When a defect pair of W replacing Hf and interstitial H in HZO in Pc, #7 (polar orthorhombic phase, Hf and Zr in alternate (001) planes, charge +1, spin 1, about C1 symmetry, nucleus: O with 1 H at 0.97 Å, 1 W at 2.13 Å, 1 Hf at 2.27 Å and 1 Zr at 2.36 Å, 2.13 Å from the atom with the most spin) is calculated with r2SCAN on HSE06 geometries (remark: in a test radical the isotropic part was over 25% off the all-electron value), the ¹⁷O A_iso is -0.55 MHz and the A_dip(¹⁷O) (A∥ = A_iso + 2A_dip) is 1.10 MHz.
We ran DD-PBE0 on HSE06 geometries on a defect pair of La replacing Al and Zr replacing Al in alpha-aluminum oxide in R-3c, #167 (charge +2, spin 1/2, about C1 symmetry, nucleus: O with 4 Al at 1.85 to 1.97 Å, 2.58 Å from the atom with the most spin) and found that its ¹⁷O A_iso is -3.74 MHz, its A_dip(¹⁷O) (A∥ = A_iso + 2A_dip) is -4.33 MHz, its electric quadrupole interaction constant eQV_zz/h of O-17 is 2.19 MHz and its ∫(ρ↑ − ρ↓) dV over the atom's Voronoi cell is 0.022 electrons.
We ran PBEsol on HSE06 geometries on S replacing O in baddeleyite (zirconium dioxide) (charge +3, spin 1/2, on the O site with 3 Zr at a mean 2.09 Å, about C1 symmetry, nucleus: O with 3 Zr at 2.11 to 2.27 Å and 1 S at 2.20 Å, 2.2 Å from the atom with the most spin) (remark: this charge is never the stable one) and found that its ¹⁷O A_iso is -19.2 MHz, its A_dip(¹⁷O) (A∥ = A_iso + 2A_dip) is -18.2 MHz, its electric quadrupole interaction constant eQV_zz/h of O-17 is -3.10 MHz and its ∫(ρ↑ − ρ↓) dV over the atom's Voronoi cell is 0.117 electrons.
When Cu replacing Y in cubic yttria (charge 0, spin 1, on the Y site with 6 O at a mean 2.28 Å, about S6 symmetry, nucleus: O with 1 Cu at 2.13 Å and 3 Y at 2.28 to 2.32 Å, 2.13 Å from the atom with the most spin, mean of 6 alike) is calculated with PBEsol on HSE06 geometries, the ¹⁷O A_iso is -18.5 MHz, the A_dip(¹⁷O) (A∥ = A_iso + 2A_dip) is -13.2 MHz, the electric quadrupole interaction constant eQV_zz/h of O-17 is -4.71 MHz and the ∫(ρ↑ − ρ↓) dV over the atom's Voronoi cell is 0.174 electrons.
When W on Hf's site next to a vacancy of O in monoclinic HfO2 in P21/c (charge -2, spin 1, on the O site with 3 Hf at a mean 2.08 Å, about C1 symmetry, nucleus: O with 3 Hf at 2.05 to 2.12 Å, 3.31 Å from the atom with the most spin) is calculated with PBEsol on HSE06 geometries (remark: the ground state is unsure), the ¹⁷O A_iso is -3.31 MHz, the A_dip(¹⁷O) (A∥ = A_iso + 2A_dip) is -1.62 MHz, the electric quadrupole interaction constant eQV_zz/h of O-17 is -0.41 MHz and the ∫(ρ↑ − ρ↓) dV over the atom's Voronoi cell is 0.034 electrons.
When a defect pair of B replacing Si and interstitial Na in alpha-quartz silicon dioxide in P3221, #154 (charge -1, spin 1/2, about C1 symmetry, nucleus: O with 2 Si at 1.60 to 1.75 Å and 1 Na at 2.23 Å, 1.75 Å from the atom with the most spin) is calculated with r2SCAN on HSE06 geometries (remark: this charge is never the stable one; in a test radical the isotropic part was over 25% off the all-electron value), the ¹⁷O A_iso is -168 MHz and the A_dip(¹⁷O) (A∥ = A_iso + 2A_dip) is -15.3 MHz.
We ran HSE06 on S replacing O in B4 zinc(II) oxide (charge +1, spin 1/2, about C1 symmetry, nucleus: O with 4 Zn at 1.96 to 1.98 Å, 3.24 Å from the atom with the most spin) (remark: this charge is never the stable one; not fully relaxed; probably depends on the cell's size; sensitive to the k-mesh; rough, as it's sensitive to the k-mesh) and found that its ¹⁷O A_iso is -2.48 MHz and its A_dip(¹⁷O) (A∥ = A_iso + 2A_dip) is -5.59 MHz.
We ran r2SCAN on HSE06 geometries on N on O's site next to Y on Ge's site in α-quartz GeO2 in P3121 (charge +1, spin 1/2, about C1 symmetry, nucleus: O with 1 N at 1.33 Å and 1 Ge at 1.84 Å, 1.33 Å from the atom with the most spin) (remark: a lower, rearranged state exists; in a test radical the isotropic part was over 25% off the all-electron value) and found that its ¹⁷O A_iso is -43.8 MHz and its A_dip(¹⁷O) (A∥ = A_iso + 2A_dip) is -48.7 MHz.
When a defect pair of Al replacing Si and interstitial H in hafnium orthosilicate in I41/amd, #141 (charge +1, spin 1/2, about C1 symmetry, nucleus: O with 1 Al at 1.81 Å and 2 Hf at 2.20 to 2.33 Å, with the most spin) is calculated with DD-PBE0 on HSE06 geometries, the ¹⁷O A_iso is -50.2 MHz, the A_dip(¹⁷O) (A∥ = A_iso + 2A_dip) is -127 MHz, the electric quadrupole interaction constant eQV_zz/h of O-17 is -14.7 MHz and the ∫(ρ↑ − ρ↓) dV over the atom's Voronoi cell is 0.850 electrons.
We ran PBEsol on HSE06 geometries on a defect pair of Y replacing La and an O interstitial in hexagonal lanthana in P-3m1, #164 (charge -1, spin 1/2, about Cs symmetry, nucleus: O with 4 La at 2.28 to 2.44 Å and 1 O at 2.51 Å, 2.51 Å from the atom with the most spin) (remark: this charge is never the stable one) and found that its ¹⁷O A_iso is -5.57 MHz, its A_dip(¹⁷O) (A∥ = A_iso + 2A_dip) is -5.99 MHz, its electric quadrupole interaction constant eQV_zz/h of O-17 is 0.77 MHz and its ∫(ρ↑ − ρ↓) dV over the atom's Voronoi cell is 0.036 electrons.
When Ru replacing Sn in rutile stannic oxide in P42/mnm, #136 (charge +1, spin 3/2, about D2h symmetry, nucleus: O with 1 Ru at 1.98 Å and 2 Sn at 2.11 Å, 1.98 Å from the atom with the most spin, mean of 2 alike) is calculated with r2SCAN on HSE06 geometries (remark: in a test radical the isotropic part was over 25% off the all-electron value), the ¹⁷O A_iso is -4.13 MHz and the A_dip(¹⁷O) (A∥ = A_iso + 2A_dip) is -4.14 MHz.
When Ru replacing Ti in tetragonal STO (charge +2, spin 1, about C1 symmetry, nucleus: O with 1 Ru at 1.88 Å, 1 Ti at 2.12 Å and 2 Sr at 2.70 to 2.73 Å, 1.88 Å from the atom with the most spin) is calculated with HSE06 (remark: some of the distortion may be the host's own), the ¹⁷O A_iso is -3.54 MHz, the A_dip(¹⁷O) (A∥ = A_iso + 2A_dip) is -9.29 MHz, the electric quadrupole interaction constant eQV_zz/h of O-17 is -3.21 MHz, the EFG asymmetry parameter η is 0.84, the ∫(ρ↑ − ρ↓) dV over the atom's Voronoi cell is 0.090 electrons and the s contribution to the site's PAW-sphere spin magnetisation is 0.001 electrons.
When Ti on Mg's site next to a vacancy of Mg in MgO in Fm-3m (charge +2, spin 1, about C2v symmetry, nucleus: O with 5 Mg at 2.13 to 2.24 Å, with the most spin, mean of 2 alike) is calculated with r2SCAN on HSE06 geometries (remark: HSE06, which gave the structure, may spread the hole too far; in a test radical the isotropic part was over 25% off the all-electron value), the ¹⁷O A_iso is -37.6 MHz and the A_dip(¹⁷O) (A∥ = A_iso + 2A_dip) is -44.3 MHz.
When Os replacing Ti in rutile titania (charge 0, spin 1, about D2h symmetry, nucleus: O with 1 Os at 1.95 Å and 2 Ti at 2.00 Å, 1.95 Å from the atom with the most spin, mean of 2 alike) is calculated with PBEsol on HSE06 geometries, the ¹⁷O A_iso is 1.31 MHz, the A_dip(¹⁷O) (A∥ = A_iso + 2A_dip) is 4.15 MHz, the electric quadrupole interaction constant eQV_zz/h of O-17 is -2.88 MHz and the ∫(ρ↑ − ρ↓) dV over the atom's Voronoi cell is 0.123 electrons.
We ran DD-PBE0 on HSE06 geometries on La replacing Zr in zircon-type ZrSiO4 (charge +1, spin 1, about C1 symmetry, nucleus: O with 1 Si at 1.66 Å and 2 Zr at 2.20 to 2.30 Å, 2.26 Å from the atom with the most spin) (remark: the defect's images may have set the spin's place) and found that its ¹⁷O A_iso is -27.1 MHz, its A_dip(¹⁷O) (A∥ = A_iso + 2A_dip) is -28.7 MHz and its ∫(ρ↑ − ρ↓) dV over the atom's Voronoi cell is 0.344 electrons.
We ran r2SCAN on HSE06 geometries on Mg on In's site next to Sn on In's site in bixbyite In2O3 in Ia-3 (charge +1, spin 1/2, on the In site with 6 O at a mean 2.18 Å and the In site with 6 O at a mean 2.19 Å, about C1 symmetry, nucleus: O with 1 Mg at 2.09 Å and 3 In at 2.20 to 2.25 Å, 2.55 Å from the atom with the most spin) (remark: in a test radical the isotropic part was over 25% off the all-electron value) and found that its ¹⁷O A_iso is -38.1 MHz and its A_dip(¹⁷O) (A∥ = A_iso + 2A_dip) is -32.3 MHz.